Computed values

chlorine on the Si(111) surface strained by −1% | VASP (PBE) (remark: counted from the hydrogen-terminated face) | surface stress change -0.386 N/m
⅔ F + ⅓ Cl on the Si face of 3C-SiC(111) at +2.5% strain | VASP (PBE) (remark: counted from the hydrogen-terminated face) | surface stress change -0.430 N/m